First-principles data

crystal & space group & system & functional & remark & result \\
\hline
Co5Pt6Cu & - & (010) film, about 11 Å thick ({110} on the underlying tetragonal axes), with Ni for the outermost Co & HISS & doubtful: the run may have ended in a false, metastable or unconverged electronic or spin state & density of states within about 0.2 eV of the Fermi level 0.235 states/eV per atom; spin polarisation near the Fermi level -10.75 % \\
Ti$_3$TaMo$_8$(0 0 1) slab & Immm, orthorhombic & film 14.3 angstroms in thickness & r2SCAN+SOC & - & density of states within about 0.2 eV of the Fermi level 0.938 states/eV per atom \\
CaLa$_2$Ni$_2$ & Cmmm, orthorhombic & - & r2SCAN+rVV10 & - & density of states within about 0.2 eV of the Fermi level 0.846 states/eV per atom \\
Y7Pd2S2 & Imm2 & (010) surface, 22.3 Å film & HSE06 & - & density of states within about 0.2 eV of the Fermi level 0.769 states/eV per atom \\
FeCo$_4$Ni & P3m1, trigonal & - & r²SCAN & - & density of states within about 0.2 eV of the Fermi level 0.755 states/eV per atom; spin polarisation near the Fermi level -66.22 %; largest spin moment on one atom 2.815 μB \\
YScAg$_4$ & P4/mmm, tetragonal & - & PBEsol & - & density of states within about 0.2 eV of the Fermi level 0.431 states/eV per atom; shear modulus (Hill average) 40.45 GPa; Young's modulus (Hill average) 106.4 GPa; elastic constant C11 120.0 GPa; elastic constant C12 88.44 GPa; elastic constant C13 71.76 GPa \\
ZrPtZn$_2$(1 1 0) slab & F$\bar{4}$3m, cubic & film 6.7 angstroms in thickness & HSE06 & - & density of states within about 0.2 eV of the Fermi level 0.575 states/eV per atom \\
Pd$_8$Cu & - & (110) thin film, parent-cubic {100} orientation, thickness of about 12 Å, with replacement of the outermost palladium by platinum & HSE06 & - & density of states within about 0.2 eV of the Fermi level 0.904 states/eV per atom \\
La$_2$AsTe(10$\bar{1}$0) slab & R$\bar{3}$m, rhombohedral & film 11.4 angstroms in thickness & r²SCAN & - & density of states within about 0.2 eV of the Fermi level 0.514 states/eV per atom \\
Pd$_5$Au & Cmmm, orthorhombic & - & r2SCAN+SOC & - & density of states within about 0.2 eV of the Fermi level 1.623 states/eV per atom \\
HfTaNb$_2$S$_8$ & C2/m, monoclinic & 2D form, layer count 1 & r2SCAN+D3(BJ) & - & density of states within about 0.2 eV of the Fermi level 0.358 states/eV per atom \\
ScAl$_2$Si(1 0 0) slab & I$\bar{4}$m2, tetragonal & film 3.9 angstroms in thickness & HISS & - & density of states within about 0.2 eV of the Fermi level 0.556 states/eV per atom \\
HfRhGe(10$\bar{1}$0) slab & P$\bar{6}$2m, hexagonal & film 11.3 angstroms in thickness & r2SCAN+SOC & - & density of states within about 0.2 eV of the Fermi level 0.637 states/eV per atom \\
Y3Rh2Au3 & P-62m & (10-10) surface, 6.2 Å film & PBEsol & - & density of states within about 0.2 eV of the Fermi level 0.567 states/eV per atom \\
Ti6Al2C & - & (111) film, about 14 Å thick (on the ordered crystal's own axes), with Ga for the outermost Al & r²SCAN & - & density of states within about 0.2 eV of the Fermi level 0.838 states/eV per atom; spin polarisation near the Fermi level -30.57 %; largest spin moment on one atom 0.687 μB \\
La$_4$RuAu(0 0 1) slab & C2/c, monoclinic & film 12.2 angstroms in thickness & vdW-DF2 & - & density of states within about 0.2 eV of the Fermi level 1.165 states/eV per atom \\
LaScP$_2$ & - & (11$\bar{2}$0) thin film, thickness: approx. 12 Å, indexing: ordered cell & PBEsol & - & density of states within about 0.2 eV of the Fermi level 0.277 states/eV per atom \\
PdAl & P2$_1$3, cubic & - & r²SCAN & doubtful & density of states within about 0.2 eV of the Fermi level 0.238 states/eV per atom \\
V$_2$Pd$_3$ & Cmcm, orthorhombic & - & MS-B86bl & - & density of states within about 0.2 eV of the Fermi level 1.254 states/eV per atom \\
ordered Hf$_{0.5}$Zr$_{0.5}$TaSi & - & (100) thin film, ~8 Å thick, outermost Ta replaced by V & r²SCAN & - & density of states within about 0.2 eV of the Fermi level 1.002 states/eV per atom \\
CaFeC & - & (100) film, about 12 Å thick (on the ordered crystal's own axes), with Sr for the outermost Ca & r²SCAN & - & density of states within about 0.2 eV of the Fermi level 0.498 states/eV per atom \\
BaCuCrAs2 & I-4m2 & - & PBEsol & - & density of states within about 0.2 eV of the Fermi level 0.482 states/eV per atom; spin polarisation near the Fermi level 85.98 %; shear modulus (Hill average) 31.32 GPa; Young's modulus (Hill average) 80.56 GPa; elastic constant C11 114.5 GPa; elastic constant C12 27.62 GPa \\
RhPtGe$_2$(1 0 0) slab & Pmn2$_1$, orthorhombic & film 9.1 angstroms in thickness & rev-vdW-DF2 & - & density of states within about 0.2 eV of the Fermi level 0.488 states/eV per atom \\
TiVSn2S8 & P2/m & sheet, 2 layers & rVV10 & - & density of states within about 0.2 eV of the Fermi level 0.325 states/eV per atom; spin polarisation near the Fermi level 21.89 %; largest spin moment on one atom 0.165 μB \\
LaAuInGa2 & Imm2 & (100) surface, 4.3 Å film & LDA & - & density of states within about 0.2 eV of the Fermi level 0.542 states/eV per atom \\
SrNiAl$_2$(11$\bar{2}$0) slab & R3m, rhombohedral & film 10.5 angstroms in thickness & PBEsol & doubtful & density of states within about 0.2 eV of the Fermi level 0.672 states/eV per atom \\
Fe4Al3Si & P4/mmm & (110) surface, 9.9 Å film & PBEsol & - & density of states within about 0.2 eV of the Fermi level 0.952 states/eV per atom; spin polarisation near the Fermi level -45.27 %; largest spin moment on one atom 1.894 μB \\
Y2GaTe & R-3m & (11-20) surface, 10.1 Å film & PBEsol & - & density of states within about 0.2 eV of the Fermi level 0.618 states/eV per atom \\
TiCo & Cmcm, orthorhombic & - & r2SCAN+rVV10 & - & density of states within about 0.2 eV of the Fermi level 0.455 states/eV per atom \\
PtSnTe(1 0 0) slab & Pca2$_1$, orthorhombic & film 6.5 angstroms in thickness & PBEsol & - & density of states within about 0.2 eV of the Fermi level 0.264 states/eV per atom \\
RhCu$_8$ & I4/mmm, tetragonal & - & r2SCAN+D3(BJ)-ATM & - & density of states within about 0.2 eV of the Fermi level 0.408 states/eV per atom \\
NiAl2 & - & (100) film, about 13 Å thick ({111} on the underlying cubic axes), with Si for the outermost Al & PBEsol & doubtful & density of states within about 0.2 eV of the Fermi level 0.427 states/eV per atom \\